First-principles data

Compound	Symmetry	System	Functional	Remark	Result
C18H20Li2O12	#2	-	HSE06 hybrid DFT	-	calculated electronic band gap 2.4 eV
BaMoO4 (barium molybdate(VI))	#12	-	r2SCAN meta-GGA	-	m_h* along b 8.5 m_0; m_h* (∥ a) 13 m_0
HgZn2S3	Fdd2	-	r2SCAN meta-GGA	-	K_0 71 GPa
Ba2Sr2In3 intermetallic	#166	-	r2SCAN meta-GGA	metallic, and in good metals electrons carry most of the heat	B/G 1.59; longitudinal elastic wave velocity (v_l) 2.82 km s⁻¹; transverse sound velocity 1.65 km s⁻¹; mean acoustic wave velocity 1.83 km s⁻¹; Debye temperature T_D 158 K; κ_L,min 0.29 W m-1 K-1
RbKPuCl6 (rubidium potassium plutonium chloride)	#9	-	r2SCAN+U	-	V/N 31 Å^3/atom
Ti4GeN2	Cmcm	-	r2SCAN meta-GGA	-	absorptive part of the interband relative permittivity at 3 eV 13; absorptive part of the interband relative permittivity at 5 eV 8.6
KNa2MnCl6 (potassium sodium manganese chloride)	#1	-	r2SCAN+U+rVV10	-	magnetic moment 0.4 μB per atom
YRu2SiC	#63	-	r2SCAN meta-GGA	-	elastic stiffness constant C11 248 GPa; elastic stiffness constant C12 153 GPa; elastic stiffness constant C13 139 GPa; elastic stiffness constant C22 365 GPa; elastic stiffness constant C23 128 GPa; elastic stiffness constant C33 322 GPa
CrTcO4Cl	#2	-	r2SCAN+U	-	formation energy per atom -1.7 eV atom⁻¹
CeAuSb2 (cerium gold antimonide)	#129	-	r2SCAN+rVV10	-	V/N 25 Å^3/atom
C2H3BF4LiN	#14	-	r2SCAN+rVV10	-	m_h* along b 13 m_0; hole effective mass m_h* at 7° from [100] 16 m_0; effective mass of holes at 7° to the ab-plane normal 29 m_0
BaAu2Zn2 intermetallic	#139	-	r2SCAN meta-GGA	-	Fermi-level density of states 0.41 per eV per atom
NaAmGeO4	Pnma	-	r2SCAN meta-GGA	-	V/N 15 Å^3/atom
Cs2CeInCl6 (cesium cerium indium chloride)	#59	-	r2SCAN+U	-	energy above the ground-state hull 48 meV per atom; mass per unit volume 3.11 g/cm3
Sc2GeAs	#63	-	r2SCAN meta-GGA	-	elastic stiffness constant C44 36.5 GPa; elastic stiffness constant C55 94.4 GPa; elastic stiffness constant C66 52.2 GPa
BaHgZnF6 (barium mercury zinc fluoride)	#149	-	r2SCAN meta-GGA	-	electron occupation of the 5p subshell per barium atom 6.0; barycentre of the filled part of the Ba 5p band referenced to the valence band edge E_v -9.46 eV; electron occupation of the 5d subshell per mercury atom 9.9; barycentre of the filled part of the Hg 5d band referenced to the valence band edge E_v -3.65 eV; electron occupation of the 3d subshell per zinc atom 10; barycentre of the filled part of the Zn 3d band referenced to the valence band edge E_v -2.66 eV
Rb3ScSb2Te6	#12	antimony-121 Mössbauer spectra	r2SCAN+rVV10	-	Sb isomer shift δ (vs. InSb) -7.09 mm/s; Sb Mössbauer quadrupole coupling constant e²qQ 0.33 mm/s; electric field gradient V_zz at Sb -0.75 ×10²¹ V/m²; antimony electric field gradient (EFG) asymmetry parameter 0.09
Ti4VSe8 (titanium vanadium selenide)	#12	-	r2SCAN meta-GGA	-	maximum spin moment within an atomic sphere 2.13 Bohr magnetons
Y2Ir2Ge (yttrium iridium germanide)	#15	-	r2SCAN meta-GGA	-	average Bader charge of Y 1.70 e; average Bader charge of Ir -1.57 e; average Bader charge of Ge -0.25 e
MgAg2Ga3 intermetallic	#65	-	r2SCAN meta-GGA	-	CIE L* 93; CIE 1976 a* coordinate 1; CIELAB b* 5; CIELAB chroma 5
SrIrSb (strontium iridium antimonide)	#12	-	r2SCAN+rVV10	-	absorptive part of the interband relative permittivity at 3 eV 9.0; absorptive part of the interband relative permittivity at 5 eV 6.3
CsSbS2	P21/c	-	r2SCAN+rVV10	-	effective hole mass along the ab-plane normal 1.4 m_0; m_h* along b 1.7 m_0; m_h* (∥ a) 4.5 m_0
ScRh2Sb2 (scandium rhodium antimonide)	#59	-	r2SCAN meta-GGA	-	average atomic basin volume of scandium from Bader analysis 10.9 Å^3; average atomic basin volume of rhodium from Bader analysis 20.4 Å^3; average atomic basin volume of antimony from Bader analysis 23.2 Å^3
KIn4	I4/mmm	-	r2SCAN meta-GGA	-	rigidity modulus 14.5 GPa; Young modulus 37.8 GPa; Poisson ratio (ν) 0.30; mass per unit volume 5.53 g/cm3; inverse volume compressibility 31.8 GPa; elastic anisotropy (universal index) 0.33